Simulation summary

compound	symmetry	system	theory	remark	result
4H-SiC	-	titanium–magnesium defect pair (Ti_Si–Mg_Si), 4H polytype, charge -1, spin 1/2, on the quasi-cubic site of Si and the quasi-cubic site of Si, about C1 symmetry, nucleus: C with 4 Si at 1.88 to 1.90 Å, 2.88 Å from the atom with the most spin	r²SCAN on HSE06 geometries	-	net spin on the atom (in its Voronoi cell) 0.056 electrons
polar orthorhombic HfO₂	#29	lanthanum on the hafnium site (La_Hf), charge 0, spin 1/2, about C1 symmetry, nucleus: Hf with 7 O at 2.02 to 2.25 Å, 2.1 Å from the atom with the most spin, mean of 2 alike	DD-PBE0 on HSE06 geometries	a lower, rearranged state exists; the electron may be partly the host's own	net spin on the atom (in its Voronoi cell) -0.011 electrons
hexagonal La₂O₃	-	oxygen–germanium defect pair (Oᵢ–Ge_La), charge 0, spin 1/2, about C1 symmetry, nucleus: La with 8 O at 2.39 to 2.82 Å, 2.82 Å from the atom with the most spin, mean of 2 alike	r²SCAN on HSE06 geometries	this charge is never the stable one	net spin on the atom (in its Voronoi cell) -0.007 electrons
diamond cubic Si	-	gallium–gold defect pair (Ga_Si–Au_Si), charge +1, spin 1/2, about Cs symmetry, nucleus: Si with 4 Si at 2.33 to 2.36 Å, 6.14 Å from the atom with the most spin, mean of 2 alike	HSE06 hybrid DFT	-	net spin on the atom (in its Voronoi cell) 0.029 electrons; net s spin on the atom (in its PAW sphere) 0.001 electrons; net p spin on the atom (in its PAW sphere) 0.011 electrons; net d spin on the atom (in its PAW sphere) 0.002 electrons